First-principles data

Q: What does MS1 give for tetragonal Al2InN4Y (I-4, tetragonal)?
A: The conduction-band effective mass is 0.25 mₑ.

Q: What does r2SCAN give for orthorhombic Cs2K2Li3NaTe4 (Fmm2, orthorhombic)?
A: The conduction-band effective mass is 0.28 mₑ.